Simulation summary

With PBEsol, we obtain for Cr$_{4}$Zr$_{3}$Ge$_{4}$ (space group I4/mmm, #139) a D$_{calc}$ of 7.38 g/cm3 and a DOS at E$_{F}$ of 0.57 per eV per atom.

With r2SCAN, we obtain for Cr$_{3}$Mo$_{2}$Si (space group P6$_{3}$/mmc, #194) a D$_{calc}$ of 8.11 g/cm3, a decomposition energy (negative if stable) of 143 meV/atom, an E$_{coh}$ per atom of 4.45 eV atom⁻¹ and a DOS at E$_{F}$ of 0.86 per eV per atom.